Formula & Case & Theory & Remark & lg of the substrate-to-substrate uptake rate ratio, Cu(111) divided by HfO$_{2}$, T = 150 °C & lg of the substrate-to-substrate uptake rate ratio, Cu(111) divided by HfO$_{2}$, T = 250 °C & lg of the substrate-to-substrate uptake rate ratio, Cu(111) divided by HfO$_{2}$, T = 350 °C \\
\hline
bare Cu(111) versus amorphous HfO2 with 6.7 OH per nm² & initial uptake of isopropoxodimethylaluminium with no inhibitor, precursor at 10 Pa & transition-state theory on r²SCAN+rVV10 (no better than guessing on published processes) & this method missed its lab check on sticking probabilities; first steps on ideal surfaces, not a film's selectivity; one patch of a glass that a learned potential made; this approach missed its lab check on selectivity; uptake on Cu(111) may be too high; uptake on HfO2 may be too high & 0.0 & 0.0 & 0.0 \\